Relaxed structures from a DFT study of N on O's site next to Zn on Sn's site in SnO2 (P42/mnm)

They can include metastable forms and reference structures, such as a clean host or a free molecule. Learned potentials proposed many of the starting structures, and made any amorphous part.

A periodic cell (NO79Sn39Zn, charge +3), relaxed in HSE06:
120
Lattice="9.5091 -4.7546 -6.3757 -4.7546 -9.5091 6.3757 -9.5091 4.7546 -6.3757" pbc="T T T"
O 1.004 -0.911 -11.092
O -1.452 -1.418 -9.615
O -3.23 1.409 -9.636
O 1.509 -3.293 -9.545
Sn 0.15 -0.17 -9.474
O -3.858 -5.692 -7.957
O -0.915 -3.822 -7.97
O 3.905 -3.822 -7.955
Sn -2.359 -2.364 -7.974
O -3.807 -0.924 -7.986
O -5.622 0.908 -7.969
Sn 2.443 -2.412 -7.938
O 0.981 -0.972 -7.876
N -4.849 -8.233 -6.527
O -3.613 -8.053 -6.509
O -1.539 -6.249 -6.386
O 3.268 -6.209 -6.379
Sn 4.766 -4.801 -6.371
Sn -4.75 -4.691 -6.379
Sn 0.007 -4.744 -6.378
O 1.51 -3.352 -6.373
O -3.282 -3.278 -6.371
O 6.286 -3.324 -6.353
O -6.193 -1.458 -6.378
O -1.449 -1.441 -6.374
Sn -4.714 -0.034 -6.373
O -3.258 1.421 -6.375
O -8.122 1.588 -6.37
O -0.998 -8.591 -4.827
O 3.782 -8.605 -4.769
Sn 7.058 -7.191 -4.79
Sn 2.354 -7.128 -4.784
Sn -7.322 -6.946 -4.796
O -3.858 -5.709 -4.816
O 0.858 -5.709 -4.787
O 5.637 -5.729 -4.777
O -5.7 -3.833 -4.782
O -0.914 -3.825 -4.784
O 3.901 -3.821 -4.792
Sn -7.144 -2.355 -4.786
Sn -2.348 -2.355 -4.769
Sn 2.428 -2.403 -4.804
O 0.966 -0.96 -4.83
O -8.569 -0.874 -4.798
O -3.806 -0.923 -4.765
O -5.629 0.912 -4.782
Sn -2.33 -7.056 -4.714
Sn -7.025 2.378 -4.742
O -6.187 -6.285 -3.26
O -10.965 -1.384 -3.261
O -1.417 -10.956 -3.151
Sn -0.034 -9.454 -3.209
Sn 4.723 -9.503 -3.182
O 6.211 -8.072 -3.165
O -3.381 -8.033 -3.249
O 1.416 -8.024 -3.186
O 3.276 -6.203 -3.193
Sn -4.775 -4.751 -3.207
Sn 4.761 -4.788 -3.199
Sn -9.562 -4.68 -3.174
Sn 0.027 -4.72 -3.182
O -8.093 -3.264 -3.197
O -3.292 -3.317 -3.212
O 1.523 -3.326 -3.21
O -6.23 -1.444 -3.187
Sn 0.145 -0.111 -3.218
Sn -9.475 0.046 -3.201
Sn -4.744 -0.029 -3.178
O -1.474 -6.162 -3.146
O -1.448 -1.406 -3.13
O -3.242 1.418 -3.121
Sn -11.826 -2.281 -1.704
O 1.026 -0.965 -1.665
Sn 2.231 -11.75 -1.569
O 0.848 -10.334 -1.571
O -5.638 -8.633 -1.646
O 3.807 -8.587 -1.595
O -1.006 -8.539 -1.636
Sn -7.118 -7.171 -1.617
Sn -2.449 -7.098 -1.596
Sn 2.365 -7.112 -1.595
O -8.582 -5.683 -1.636
O -3.901 -5.686 -1.616
O 0.935 -5.636 -1.586
O -5.73 -3.86 -1.623
O -10.492 -3.823 -1.559
O -0.896 -3.786 -1.587
Sn -7.152 -2.373 -1.599
Sn -2.442 -2.423 -1.589
Sn 2.487 -2.391 -1.64
O -3.868 -0.964 -1.594
O -8.642 -0.943 -1.597
O -1.419 -10.959 0.004
O 3.242 -10.903 0.021
Sn -4.77 -9.497 0.022
Sn -0.109 -9.38 -0.012
O -3.34 -8.037 -0.013
O 1.41 -8 -0.005
O -6.223 -6.259 -0.004
O -10.916 -6.235 -0.002
O -1.498 -6.183 -0.02
Sn -9.476 -4.779 -0.009
Sn -4.829 -4.765 -0.006
Sn -0.017 -4.772 -0.004
O -3.358 -3.374 -0.007
O -8.072 -3.305 -0.005
O -1.644 -1.455 0.007
Zn 0.201 -1.424 0
O 0.832 -10.302 1.574
O -0.99 -8.522 1.605
Sn -7.123 -7.162 1.617
Sn -2.435 -7.086 1.561
O -8.589 -5.682 1.618
O -3.897 -5.678 1.601
O -0.896 -3.784 1.578
O -5.637 -8.61 1.667
O -1.405 -10.962 3.149
O -3.3 -8.036 3.184
O -6.219 -6.245 3.244
O -5.35 -8.347 5.089

A periodic cell (NO79Sn39Zn, charge +2, net moment 1 μB), relaxed in HSE06:
120
Lattice="9.5091 -4.7546 -6.3757 -4.7546 -9.5091 6.3757 -9.5091 4.7546 -6.3757" pbc="T T T"
O 1.02 -0.928 -11.034
O -1.447 -1.414 -9.606
O -3.22 1.4 -9.631
O 1.507 -3.313 -9.533
Sn 0.151 -0.17 -9.437
O -3.842 -5.636 -7.98
O -0.911 -3.821 -7.967
Sn -2.357 -2.364 -7.968
O -3.806 -0.923 -7.982
O -5.626 0.904 -7.967
O 3.907 -3.836 -7.948
Sn 2.446 -2.427 -7.931
O 0.989 -0.979 -7.85
N -4.813 -8.436 -6.589
O -3.557 -7.965 -6.529
O -1.519 -6.245 -6.387
O 3.28 -6.215 -6.378
Sn 0 -4.757 -6.375
Sn 4.779 -4.799 -6.365
Sn -4.744 -4.7 -6.38
O 1.503 -3.353 -6.361
O -3.282 -3.273 -6.366
O -6.197 -1.456 -6.375
O -1.442 -1.441 -6.368
Sn -4.717 -0.033 -6.371
O -3.263 1.424 -6.377
O -8.111 1.564 -6.36
O 6.311 -3.339 -6.347
O -0.995 -8.61 -4.815
O 3.797 -8.596 -4.782
Sn 7.076 -7.194 -4.791
Sn -2.374 -7.104 -4.76
Sn 2.357 -7.135 -4.787
Sn -7.305 -6.959 -4.796
O -3.847 -5.69 -4.808
O 0.87 -5.716 -4.789
O 5.65 -5.728 -4.772
O -5.693 -3.831 -4.78
O -0.912 -3.83 -4.781
O 3.899 -3.821 -4.791
Sn -7.141 -2.36 -4.783
Sn -2.342 -2.358 -4.765
Sn 2.408 -2.399 -4.785
O -8.569 -0.885 -4.795
O -3.804 -0.926 -4.767
O 0.949 -0.947 -4.782
O -5.625 0.907 -4.773
Sn -7.046 2.356 -4.744
O -6.175 -6.294 -3.254
Sn -0.014 -9.489 -3.201
Sn 4.729 -9.487 -3.191
O 6.213 -8.052 -3.168
O -3.394 -8.039 -3.24
O 1.423 -8.04 -3.188
O -1.479 -6.2 -3.183
O 3.279 -6.21 -3.193
Sn -4.764 -4.754 -3.208
Sn 0.015 -4.75 -3.187
Sn 4.759 -4.787 -3.197
Sn -9.57 -4.689 -3.171
O 1.522 -3.358 -3.206
O -8.088 -3.273 -3.193
O -3.292 -3.314 -3.208
O -10.958 -1.406 -3.236
O -6.219 -1.448 -3.184
Sn 0.097 -0.052 -3.166
Sn -9.479 0.024 -3.192
Sn -4.727 -0.028 -3.173
O -1.41 -10.983 -3.147
O -1.456 -1.41 -3.134
O -3.227 1.417 -3.123
Sn -11.871 -2.298 -1.68
O 1.022 -0.992 -1.686
Sn 2.339 -11.793 -1.567
O 0.889 -10.382 -1.568
O -5.637 -8.637 -1.617
O -0.987 -8.565 -1.633
O 3.81 -8.578 -1.593
Sn -7.117 -7.171 -1.613
Sn -2.424 -7.105 -1.605
Sn 2.364 -7.119 -1.593
O -8.58 -5.686 -1.633
O -3.883 -5.691 -1.618
O 0.929 -5.654 -1.585
O -5.723 -3.868 -1.623
O -10.487 -3.824 -1.562
O -0.908 -3.821 -1.602
Sn -7.145 -2.38 -1.597
Sn -2.421 -2.427 -1.589
Sn 2.453 -2.412 -1.623
O -3.853 -0.965 -1.587
O -8.624 -0.942 -1.59
O -1.421 -10.97 0.015
O 3.259 -10.901 0.043
Sn -0.079 -9.418 -0.017
O -3.323 -8.036 -0.015
O 1.423 -8.017 -0.002
O -6.218 -6.254 -0.008
O -10.929 -6.242 0.003
O -1.477 -6.185 -0.026
Sn -9.494 -4.78 -0.011
Sn -4.81 -4.772 -0.01
Sn -0.005 -4.747 -0.002
O -3.351 -3.372 -0.009
O -8.069 -3.314 -0.005
O -1.615 -1.496 0.009
Zn 0.193 -1.063 0.023
Sn -4.755 -9.499 0.053
O 0.84 -10.322 1.587
O -0.969 -8.536 1.592
Sn -7.127 -7.153 1.613
Sn -2.407 -7.086 1.561
O -8.593 -5.689 1.604
O -3.874 -5.671 1.597
O -0.906 -3.812 1.596
O -5.646 -8.593 1.665
O -1.404 -10.984 3.165
O -3.276 -8.039 3.162
O -6.229 -6.198 3.207
O -5.357 -8.294 4.931

A periodic cell (NO79Sn39Zn, net moment 1 μB), relaxed in HSE06:
120
Lattice="9.5091 -4.7546 -6.3757 -4.7546 -9.5091 6.3757 -9.5091 4.7546 -6.3757" pbc="T T T"
O 0.952 -0.854 -11.199
O 1.446 -3.279 -9.58
O -1.463 -1.466 -9.571
O -3.309 1.437 -9.547
O -0.909 -3.81 -7.976
O 3.83 -3.832 -7.977
Sn -2.369 -2.386 -7.966
Sn 2.373 -2.384 -7.976
O -3.834 -0.95 -7.968
O 0.922 -0.924 -7.984
O -5.689 0.896 -7.968
O -3.893 -6.685 -7.184
N -3.616 -7.694 -6.361
O 3.283 -6.192 -6.383
Sn -0.006 -4.751 -6.377
Sn 4.745 -4.759 -6.376
O -3.277 -3.383 -6.388
O 1.457 -3.305 -6.38
O 6.19 -3.302 -6.362
O -6.172 -1.511 -6.391
O -1.469 -1.462 -6.377
Sn -4.752 -0.006 -6.378
Sn 0.006 -0.006 -6.381
O -3.297 1.444 -6.376
O -8.059 1.464 -6.386
O -1.377 -6.201 -6.348
Sn -4.756 -4.805 -6.256
O -5.724 -8.603 -4.767
O -0.928 -8.605 -4.791
Sn -7.164 -7.142 -4.756
Sn -2.303 -7.057 -4.778
Sn 2.343 -7.093 -4.792
Sn 7.129 -7.142 -4.784
O 5.661 -5.703 -4.775
O 0.948 -5.636 -4.751
O 3.819 -3.859 -4.772
O -0.912 -3.819 -4.767
Sn -7.141 -2.371 -4.778
Sn -2.364 -2.378 -4.772
Sn 2.373 -2.383 -4.784
O -8.559 -0.901 -4.804
O -3.833 -0.934 -4.788
O 0.918 -0.939 -4.8
O -5.688 0.903 -4.79
Sn -7.139 2.382 -4.795
O -3.793 -5.606 -4.671
O -5.691 -3.826 -4.749
Sn 4.651 -9.428 -3.324
O -10.977 -1.352 -3.268
O -1.455 -10.972 -3.196
Sn -4.738 -9.495 -3.203
Sn -0.009 -9.518 -3.192
O 1.503 -8.093 -3.178
O 6.209 -8.126 -3.171
O -3.276 -8.036 -3.195
O 3.344 -6.285 -3.169
O -6.206 -6.216 -3.183
O -1.413 -6.206 -3.152
Sn -9.513 -4.765 -3.175
Sn 4.753 -4.767 -3.181
Sn 0.007 -4.726 -3.171
O -8.057 -3.294 -3.19
O -3.31 -3.268 -3.174
O 1.46 -3.289 -3.176
O -6.205 -1.457 -3.19
O -1.427 -1.443 -3.194
Sn -9.516 0.015 -3.207
Sn -4.755 0.001 -3.194
O -3.318 1.483 -3.198
Sn -4.771 -4.728 -3.146
Zn -11.488 -2.347 -1.697
Sn 2.358 -11.893 -1.582
O 0.922 -10.434 -1.598
O 3.965 -8.743 -1.575
O -5.672 -8.599 -1.601
O -0.906 -8.59 -1.592
Sn -7.118 -7.144 -1.589
Sn -2.373 -7.141 -1.583
Sn 2.377 -7.145 -1.586
O -8.548 -5.702 -1.595
O -3.827 -5.673 -1.593
O 0.939 -5.678 -1.59
O -10.401 -3.925 -1.578
O -5.696 -3.819 -1.581
O -0.921 -3.821 -1.587
Sn -7.154 -2.358 -1.599
Sn -2.366 -2.35 -1.606
Sn 2.382 -2.36 -1.591
O -8.581 -0.897 -1.613
O -3.834 -0.908 -1.596
O 0.93 -0.896 -1.582
O -1.452 -10.978 -0.005
O 3.23 -10.933 0.037
Sn -0.003 -9.52 0.007
O 1.495 -8.089 -0.012
O -3.304 -8.05 0
O -10.937 -6.235 0.007
O -6.198 -6.215 0.005
O -1.469 -6.207 0.009
Sn -9.481 -4.771 -0.008
Sn -4.745 -4.756 -0.034
Sn -0.008 -4.757 -0.004
O -8.066 -3.274 0.001
O -3.302 -3.291 -0.009
O -1.475 -1.451 0.003
Sn -0.065 0.008 -0.03
O -5.72 -3.79 1.512
O 0.907 -10.443 1.607
O -5.691 -8.6 1.575
O -0.896 -8.583 1.59
Sn -7.124 -7.148 1.589
Sn -2.388 -7.141 1.632
O -8.557 -5.669 1.6
O -3.867 -5.648 1.59
O -0.897 -3.788 1.569
O -1.447 -10.988 3.18
Sn -4.701 -9.456 3.177
O -3.292 -8.033 3.166
O -6.162 -6.22 3.206
O -5.773 -8.634 4.747

A periodic cell (NO79Sn39Zn, charge +3), relaxed in DD-r2SCAN (24.3% exact exchange):
120
Lattice="9.4416 -4.7208 -6.343 -4.7208 -9.4416 6.343 -9.4416 4.7208 -6.343" pbc="T T T"
O 1.007 -0.911 -11.032
O -1.432 -1.412 -9.563
O -3.197 1.386 -9.584
O 1.505 -3.278 -9.494
Sn 0.155 -0.17 -9.424
O -3.821 -5.665 -7.911
O -0.9 -3.801 -7.927
O 3.886 -3.799 -7.911
Sn -2.334 -2.356 -7.93
Sn 2.433 -2.402 -7.895
O -3.769 -0.928 -7.942
O -5.573 0.896 -7.925
O 0.983 -0.973 -7.835
N -4.809 -8.193 -6.49
O -3.579 -8.009 -6.472
O -1.515 -6.21 -6.351
O 3.256 -6.17 -6.343
Sn 4.743 -4.774 -6.336
Sn -4.708 -4.667 -6.344
Sn 0.013 -4.721 -6.342
O -3.251 -3.266 -6.335
O 1.505 -3.337 -6.337
O 6.253 -3.315 -6.317
O -6.138 -1.454 -6.342
O -1.428 -1.436 -6.338
Sn -4.67 -0.042 -6.338
Sn -0.005 0.003 -6.318
O -3.227 1.401 -6.34
O -8.055 1.567 -6.334
O -0.982 -8.539 -4.799
Sn 2.348 -7.084 -4.757
Sn 7.018 -7.145 -4.763
Sn -7.255 -6.912 -4.768
O -3.819 -5.68 -4.791
O 0.863 -5.678 -4.759
O -5.652 -3.814 -4.754
O -0.9 -3.804 -4.756
O 3.881 -3.798 -4.765
Sn 2.417 -2.393 -4.776
Sn -7.084 -2.347 -4.759
O 0.967 -0.961 -4.798
O -8.496 -0.877 -4.77
O -5.58 0.9 -4.754
O 3.763 -8.55 -4.741
Sn -2.304 -7.016 -4.689
O 5.604 -5.7 -4.749
Sn -2.322 -2.347 -4.741
O -3.769 -0.928 -4.737
Sn -6.967 2.355 -4.715
Sn -0.021 -9.397 -3.188
Sn 4.7 -9.444 -3.162
O -3.349 -7.984 -3.229
O 1.414 -7.978 -3.167
O -6.129 -6.249 -3.241
O 3.263 -6.164 -3.173
Sn 4.736 -4.761 -3.179
Sn -9.483 -4.656 -3.156
Sn -4.73 -4.726 -3.188
Sn 0.035 -4.695 -3.162
O -8.028 -3.251 -3.177
O -3.26 -3.305 -3.193
O 1.52 -3.312 -3.189
O -10.876 -1.38 -3.241
O -6.175 -1.439 -3.169
Sn 0.148 -0.11 -3.195
Sn -9.399 0.037 -3.183
Sn -4.7 -0.036 -3.16
O -1.397 -10.884 -3.132
O 6.176 -8.026 -3.145
O -1.452 -6.125 -3.128
O -1.428 -1.399 -3.11
O -3.208 1.395 -3.102
Sn -11.731 -2.274 -1.692
O 1.03 -0.964 -1.655
Sn 2.233 -11.682 -1.558
O 0.857 -10.275 -1.56
O -5.59 -8.576 -1.632
O -0.989 -8.487 -1.625
O 3.787 -8.533 -1.584
Sn -7.057 -7.128 -1.605
Sn -2.42 -7.056 -1.584
Sn 2.358 -7.07 -1.584
O -8.508 -5.655 -1.626
O -3.861 -5.655 -1.604
O 0.94 -5.606 -1.575
O -5.681 -3.839 -1.613
O -0.88 -3.762 -1.575
Sn -7.091 -2.363 -1.588
Sn -2.414 -2.411 -1.578
Sn 2.479 -2.382 -1.628
O -3.833 -0.969 -1.583
O -8.57 -0.946 -1.586
O -10.41 -3.803 -1.547
O -1.401 -10.885 0.007
O 3.235 -10.838 0.024
Sn -0.096 -9.325 -0.009
O -3.306 -7.99 -0.01
O 1.409 -7.954 -0.002
O -10.827 -6.197 0.001
O -6.168 -6.219 -0.001
O -1.474 -6.144 -0.017
Sn -9.398 -4.754 -0.006
Sn -4.784 -4.738 -0.004
Sn -0.004 -4.744 -0.002
O -3.324 -3.358 -0.005
O -8.006 -3.292 -0.002
O -1.622 -1.444 0.01
Zn 0.212 -1.416 0.002
O 0.84 -10.242 1.568
O -0.973 -8.469 1.6
Sn -7.062 -7.119 1.611
Sn -2.406 -7.043 1.555
O -8.516 -5.654 1.613
O -3.858 -5.647 1.595
O -0.88 -3.76 1.572
O -5.59 -8.553 1.66
O -1.385 -10.891 3.136
O -3.268 -7.987 3.171
O -6.161 -6.208 3.23
O -5.308 -8.298 5.061

A periodic cell (NO79Sn39Zn, charge +2, net moment 1 μB), relaxed in DD-r2SCAN (24.3% exact exchange):
120
Lattice="9.4416 -4.7208 -6.343 -4.7208 -9.4416 6.343 -9.4416 4.7208 -6.343" pbc="T T T"
O 1.018 -0.924 -10.977
O -1.434 -1.403 -9.558
O -3.194 1.383 -9.582
O 1.497 -3.294 -9.485
Sn 0.148 -0.166 -9.392
O -3.811 -5.606 -7.937
O -0.903 -3.795 -7.927
O 3.88 -3.809 -7.908
Sn -2.338 -2.352 -7.927
Sn 2.428 -2.412 -7.89
O -3.775 -0.922 -7.942
O -5.583 0.896 -7.925
O 0.984 -0.975 -7.813
N -4.783 -8.377 -6.537
O -3.523 -7.92 -6.489
O -1.501 -6.201 -6.355
O 3.261 -6.171 -6.345
Sn 4.748 -4.767 -6.333
Sn -4.708 -4.671 -6.347
Sn 0 -4.729 -6.342
O -3.257 -3.256 -6.333
O 1.49 -3.333 -6.329
O 6.268 -3.323 -6.314
O -6.148 -1.448 -6.343
O -1.428 -1.432 -6.335
Sn -4.68 -0.037 -6.338
O -3.239 1.409 -6.344
O -8.055 1.553 -6.327
O -0.985 -8.553 -4.79
O 3.772 -8.536 -4.757
Sn 2.344 -7.087 -4.762
Sn 7.028 -7.143 -4.766
Sn -7.244 -6.92 -4.771
O -3.814 -5.655 -4.784
O 0.869 -5.68 -4.764
O -5.653 -3.806 -4.755
O -0.904 -3.804 -4.756
O 3.872 -3.794 -4.766
Sn 2.392 -2.384 -4.76
Sn -7.088 -2.348 -4.758
O -8.504 -0.883 -4.771
O 0.944 -0.944 -4.754
Sn -2.357 -7.061 -4.739
O 5.61 -5.694 -4.748
Sn -2.322 -2.345 -4.74
O -3.773 -0.925 -4.742
O -5.583 0.9 -4.75
Sn -6.991 2.338 -4.719
Sn -0.009 -9.426 -3.183
Sn 4.699 -9.424 -3.174
O -3.369 -7.985 -3.223
O 1.415 -7.988 -3.171
O 6.17 -8.002 -3.151
O -6.125 -6.253 -3.238
O -1.464 -6.159 -3.169
O 3.26 -6.166 -3.176
Sn 4.728 -4.756 -3.181
Sn -9.497 -4.66 -3.156
Sn -4.727 -4.724 -3.191
Sn 0.017 -4.721 -3.171
O -8.029 -3.254 -3.177
O -3.267 -3.296 -3.191
O 1.511 -3.339 -3.188
O -10.876 -1.398 -3.219
O -6.171 -1.438 -3.168
Sn -9.41 0.02 -3.176
Sn -4.691 -0.03 -3.157
O -1.395 -10.907 -3.129
O -1.442 -1.399 -3.117
Sn 0.095 -0.05 -3.145
O -3.201 1.4 -3.107
Sn -11.784 -2.289 -1.669
O 1.022 -0.983 -1.677
Sn 2.33 -11.719 -1.559
O 0.89 -10.316 -1.56
O -5.597 -8.575 -1.607
O -0.978 -8.507 -1.625
O 3.785 -8.519 -1.584
Sn -7.062 -7.124 -1.604
Sn -2.402 -7.058 -1.597
Sn 2.351 -7.072 -1.585
O -8.512 -5.653 -1.625
O -3.85 -5.655 -1.609
O 0.927 -5.618 -1.576
O -10.41 -3.8 -1.553
O -5.681 -3.842 -1.615
O -0.901 -3.793 -1.593
Sn -7.091 -2.365 -1.589
Sn -2.401 -2.41 -1.581
Sn 2.441 -2.397 -1.616
O -3.825 -0.965 -1.58
O -8.558 -0.941 -1.582
O -1.41 -10.892 0.016
O 3.243 -10.828 0.042
Sn -0.074 -9.357 -0.017
O -3.297 -7.985 -0.015
O 1.414 -7.966 -0.003
O -10.845 -6.2 0.003
O -6.17 -6.21 -0.008
O -1.462 -6.143 -0.025
Sn -9.422 -4.75 -0.01
Sn -4.773 -4.741 -0.01
Sn -0.002 -4.716 -0.002
O -3.325 -3.351 -0.009
O -8.01 -3.295 -0.005
O -1.6 -1.481 0.009
Zn 0.204 -1.085 0.022
Sn -4.717 -9.435 0.053
O 0.842 -10.257 1.578
O -0.96 -8.478 1.585
Sn -7.073 -7.106 1.605
Sn -2.386 -7.04 1.554
O -8.527 -5.656 1.597
O -3.842 -5.635 1.588
O -0.898 -3.784 1.587
O -5.605 -8.533 1.657
O -1.388 -10.907 3.148
O -3.254 -7.985 3.147
O -6.178 -6.159 3.191
O -5.325 -8.246 4.912

A periodic cell (NO79Sn39Zn, net moment 1 μB), relaxed in DD-r2SCAN (24.3% exact exchange):
120
Lattice="9.4416 -4.7208 -6.343 -4.7208 -9.4416 6.343 -9.4416 4.7208 -6.343" pbc="T T T"
O 0.947 -0.841 -11.145
O 1.432 -3.251 -9.53
O -1.45 -1.448 -9.522
O -3.289 1.429 -9.496
O -0.902 -3.775 -7.933
O 3.799 -3.8 -7.934
Sn -2.351 -2.364 -7.924
Sn 2.355 -2.361 -7.934
O -3.806 -0.941 -7.926
O 0.916 -0.913 -7.942
O -5.653 0.895 -7.926
O -3.861 -6.602 -7.16
O -3.256 -3.358 -6.356
O -6.127 -1.496 -6.356
O -8.005 1.457 -6.351
N -3.6 -7.625 -6.335
O -1.364 -6.154 -6.312
O 3.262 -6.145 -6.349
Sn -0.005 -4.713 -6.343
Sn 4.71 -4.722 -6.342
O 1.445 -3.278 -6.345
O 6.141 -3.277 -6.327
O -1.457 -1.445 -6.343
Sn -4.721 -0.003 -6.344
Sn 0.004 -0.001 -6.347
O -3.279 1.437 -6.342
Sn -4.721 -4.772 -6.227
O -0.929 -8.537 -4.765
O 3.762 -8.482 -4.834
Sn 7.077 -7.089 -4.758
Sn -2.286 -6.999 -4.752
Sn 2.328 -7.042 -4.766
Sn -7.09 -2.352 -4.752
Sn 2.356 -2.362 -4.757
O -8.496 -0.893 -4.777
O -3.804 -0.926 -4.762
O 0.912 -0.929 -4.773
O -5.652 0.902 -4.764
Sn -7.089 2.37 -4.769
O -5.683 -8.533 -4.744
Sn -7.117 -7.085 -4.73
O 5.622 -5.661 -4.748
O 0.945 -5.594 -4.726
O -5.651 -3.795 -4.726
O -0.908 -3.787 -4.74
O 3.788 -3.827 -4.746
Sn -2.349 -2.359 -4.747
O -3.766 -5.567 -4.646
Sn 4.621 -9.364 -3.302
O -10.898 -1.336 -3.251
O -1.445 -10.888 -3.178
Sn -4.706 -9.422 -3.186
Sn -0.011 -9.445 -3.175
O 6.164 -8.068 -3.151
O -3.257 -7.975 -3.18
O 1.488 -8.033 -3.161
O -6.163 -6.166 -3.165
O 3.322 -6.236 -3.151
Sn -9.452 -4.721 -3.156
Sn 0.009 -4.69 -3.153
Sn 4.717 -4.73 -3.163
O -8.003 -3.268 -3.173
O 1.447 -3.261 -3.157
O -3.289 -3.244 -3.156
O -6.159 -1.444 -3.172
O -1.416 -1.428 -3.176
Sn -9.447 0.02 -3.189
Sn -4.723 0.004 -3.176
O -3.299 1.474 -3.179
O -1.401 -6.156 -3.133
Sn -4.739 -4.691 -3.129
Zn -11.425 -2.321 -1.689
Sn 2.338 -11.803 -1.572
O 0.914 -10.357 -1.589
O 3.929 -8.671 -1.566
O -5.636 -8.531 -1.592
O -0.904 -8.523 -1.582
Sn -7.072 -7.089 -1.58
Sn -2.358 -7.085 -1.573
Sn 2.366 -7.098 -1.576
O -8.49 -5.655 -1.585
O -3.8 -5.631 -1.584
O 0.938 -5.639 -1.58
O -10.336 -3.884 -1.566
O -5.659 -3.787 -1.572
O -0.916 -3.789 -1.577
Sn -7.104 -2.339 -1.589
Sn -2.35 -2.332 -1.596
Sn 2.365 -2.339 -1.581
O -8.517 -0.887 -1.603
O -3.805 -0.9 -1.586
O 0.924 -0.885 -1.57
O -1.441 -10.893 -0.004
O 3.204 -10.85 0.039
Sn -0.004 -9.447 0.009
O -3.284 -7.99 0.001
O 1.481 -8.03 -0.01
O -10.858 -6.185 0.008
O -6.156 -6.165 0.007
O -1.457 -6.157 0.009
Sn -9.419 -4.729 -0.007
Sn -4.714 -4.72 -0.032
Sn -0.006 -4.721 -0.003
O -3.282 -3.268 -0.008
O -8.011 -3.25 0.004
O -1.466 -1.436 0.005
Sn -0.069 0.012 -0.031
O 0.897 -10.365 1.602
O -5.655 -8.533 1.569
O -0.895 -8.514 1.582
Sn -7.077 -7.093 1.583
Sn -2.373 -7.084 1.624
O -8.497 -5.624 1.593
O -3.838 -5.608 1.581
O -0.892 -3.756 1.562
O -1.438 -10.903 3.166
Sn -4.672 -9.388 3.163
O -3.275 -7.973 3.15
O -6.12 -6.171 3.192
O -5.736 -8.567 4.725

A periodic cell (NO79Sn39Zn, charge +2, net moment 1 μB), relaxed in r2SCAN:
120
Lattice="9.5192 -4.7596 -6.4013 -4.7596 -9.5192 6.4013 -9.5192 4.7596 -6.4013" pbc="T T T"
O 1.025 -0.92 -11.09
O -3.218 1.392 -9.669
O 1.507 -3.317 -9.573
O -1.448 -1.417 -9.648
Sn 0.148 -0.166 -9.483
O -3.844 -5.653 -8.008
O -0.91 -3.827 -8
O 3.912 -3.839 -7.981
Sn -2.356 -2.37 -8
Sn 2.447 -2.43 -7.963
O -3.807 -0.929 -8.014
O -5.629 0.903 -7.998
O 0.99 -0.981 -7.888
N -4.827 -8.455 -6.594
O -3.544 -7.992 -6.543
O -1.513 -6.252 -6.413
O 3.285 -6.223 -6.403
Sn 0.001 -4.767 -6.4
Sn 4.785 -4.807 -6.391
Sn -4.746 -4.708 -6.405
O 1.504 -3.36 -6.388
O 6.32 -3.353 -6.373
O -3.283 -3.281 -6.392
O -6.2 -1.46 -6.401
O -1.44 -1.445 -6.393
Sn -4.72 -0.036 -6.396
O -3.265 1.421 -6.402
O -8.125 1.569 -6.386
O -0.992 -8.625 -4.835
O 3.804 -8.607 -4.8
Sn 7.088 -7.202 -4.811
Sn -2.375 -7.119 -4.783
Sn 2.363 -7.146 -4.806
Sn -7.3 -6.98 -4.815
O -3.846 -5.7 -4.828
O 0.875 -5.727 -4.808
O 5.655 -5.742 -4.792
O -5.697 -3.837 -4.798
O -0.911 -3.836 -4.8
O 3.904 -3.826 -4.81
Sn -7.146 -2.367 -4.802
Sn -2.342 -2.363 -4.784
Sn 2.412 -2.405 -4.804
O 0.952 -0.952 -4.799
O -8.573 -0.889 -4.814
O -3.806 -0.931 -4.785
O -5.631 0.907 -4.793
Sn -7.053 2.359 -4.764
O -3.395 -8.048 -3.251
O -6.173 -6.305 -3.266
O -1.41 -10.996 -3.16
Sn -0.011 -9.504 -3.212
Sn 4.739 -9.502 -3.203
O 1.427 -8.053 -3.2
O 6.223 -8.067 -3.18
O -1.477 -6.21 -3.197
O 3.286 -6.218 -3.205
Sn -4.764 -4.762 -3.22
Sn 0.017 -4.76 -3.2
Sn 4.766 -4.796 -3.21
Sn -9.574 -4.701 -3.185
O 1.524 -3.366 -3.218
O -8.094 -3.281 -3.206
O -3.292 -3.321 -3.22
O -6.224 -1.451 -3.197
O -10.966 -1.411 -3.248
Sn 0.097 -0.053 -3.176
Sn -9.488 0.02 -3.205
Sn -4.731 -0.03 -3.186
O -1.455 -1.412 -3.144
O -3.226 1.41 -3.136
Sn -11.879 -2.309 -1.684
O 1.028 -0.987 -1.685
Sn 2.346 -11.814 -1.574
O 0.895 -10.4 -1.575
O -5.643 -8.647 -1.621
O -0.985 -8.578 -1.639
O 3.817 -8.59 -1.599
Sn -7.12 -7.182 -1.619
Sn -2.421 -7.116 -1.611
Sn 2.37 -7.131 -1.599
O -8.583 -5.699 -1.64
O -3.882 -5.7 -1.623
O 0.935 -5.663 -1.591
O -5.726 -3.875 -1.63
O -10.495 -3.834 -1.568
O -0.907 -3.825 -1.608
Sn -7.149 -2.385 -1.604
Sn -2.419 -2.43 -1.594
Sn 2.458 -2.416 -1.63
O -3.857 -0.972 -1.594
O -8.63 -0.948 -1.596
O -1.421 -10.984 0.015
O 3.267 -10.912 0.042
Sn -0.073 -9.435 -0.016
O -3.322 -8.05 -0.014
O 1.427 -8.031 -0.002
O -10.935 -6.253 0.002
O -6.22 -6.263 -0.007
O -1.474 -6.195 -0.025
Sn -9.499 -4.79 -0.01
Sn -4.811 -4.78 -0.009
Sn -0.002 -4.755 -0.002
O -3.35 -3.378 -0.01
O -8.074 -3.322 -0.005
O -1.612 -1.486 0.009
Zn 0.199 -1.068 0.019
Sn -4.755 -9.513 0.052
O 0.849 -10.343 1.593
O -0.966 -8.55 1.599
Sn -7.131 -7.165 1.62
Sn -2.405 -7.099 1.569
O -8.597 -5.701 1.612
O -3.873 -5.681 1.603
O -0.905 -3.816 1.602
O -5.65 -8.604 1.67
O -1.402 -10.999 3.177
O -3.279 -8.051 3.177
O -6.228 -6.211 3.221
O -5.369 -8.315 4.957
